1. Sn6SiGe7 in R3m, Pb substituting for Sn (site 3 of 6), 5.56% Pb: PBE0+SOC (remark: doubtful) calculated largest gap near E_F 0.355 eV, calculated gap between the highest occupied and lowest unoccupied levels 0.355 eV
2. Sc3Ta2NbC6(010) surface in No. 12, 14.3 Å film: r²SCAN surface energy per unit area 3.28 J m⁻²
3. BaAg5Zn2(010) surface in No. 71, 7.6 Å film: HSE06 calculated energy gap 0.00 eV
4. Ta2MoGa2 in P4/mbm: GGA-PBEsol minimum optical phonon frequency ω_min at the Γ point (imaginary modes negative) 55.19 cm⁻¹
5. Ag8Bi4Sb4TeSe15 in Pm: HSE06 calculated largest gap near E_F 0.626 eV, calculated gap between the highest occupied and lowest unoccupied levels 0.626 eV
6. Ba3Al2Sn2 in No. 71: BEEF-vdW (remark: doubtful: it includes the strain energy of another functional's geometry) ΔE_f -0.52 eV per atom
7. Zn2Ga3Al6 in No. 166: r²SCAN unit-cell parameter a 2.878 angstrom, lattice parameter c 73.63 angstrom
8. Ti5Ru4Zn in No. 123, neutral Zn antisite on the Ti site (ZnTi) (site 3 of 3), 40-atom cell: GGA-PBEsol density of states within about 0.4 eV of the Fermi energy 0.402 states/eV per atom
9. TaNi5(100) surface in No. 12, 11.4 Å film: GGA-PBEsol WF 4.79 eV
10. Pd2SnSe3 in No. 147, neutral vacant Pd site (VPd) (next to 4 Se and 2 Sn), 36-atom cell: r²SCAN density of states within about 0.4 eV of the Fermi energy 0.403 states/eV per atom
11. MgRh2(10-10) surface in No. 194, 4.4 Å film: GGA-PBEsol density of states within about 0.2 eV of the Fermi energy 1.028 states/eV per atom
12. rhombohedral KNbO3, Ga substitutional on Nb (GaNb), 1 in 9: GGA-PBEsol total spin magnetic moment of the cell 1.986 μB, largest on-site spin moment 0.095 μB